Simulation summary

AM05 predicts that Sn substituting for Si (site 1 of 3) in Ta5Si3 in Fmmm (1 in 12) (remark: doubtful: it includes the strain energy of another functional's geometry) has a ΔE_sub of 1.85 eV.
As measured, undoped LaTaN2O (phase not stated) has an optical gap of 2.0 eV (powder, diffuse reflectance onset). HSE06 gives S substituting for N (4-fold site) in LaTaN2O in Pmc21 (1 in 16) a calculated widest gap in the density of states around EF of 1.858 eV and a calculated HOMO-LUMO gap of 0.000 eV.
HISS predicts that the (10-11) surface plane of trigonal PtAg2 in P-3m1 (9.2 Å thick layer) has a work function Φ of 4.56 eV.
MACE-MPA-0 (machine-learned potential) predicts that a chlorine dopant on an oxygen site in cubic perovskite BaNbO3 in Pm-3m (site fraction 1/24) has a ΔE_sub of 4.18 eV.
r2SCAN gives the (100) surface plane of tetragonal MnFe2Ni3 in P4/nmm (5.2 Å thick layer) a magnetic moment of 2.07 μ_B/atom.
LDA predicts that orthorhombic Sr2Ba3CaN2Sb2 in Fmmm has a calculated electronic band gap of 0.00 eV.
r2SCAN gives SnGe5Se5Te in P3m1 a unit cell dimension a of 4.009 Å and a cell length c of 21.73 Å.
HSE06 predicts that a scandium dopant on a zirconium site (site 2 of 4) in rhombohedral Zr4V3N7 in R3m (dopant: Sc, 8.33%) (remark: doubtful: the cells may differ in a second way, such as a distortion that only some of them made, so their differences needn't come from the stated change) has a DOS near EF (about ±0.4 eV) of 0.253 states/eV per atom.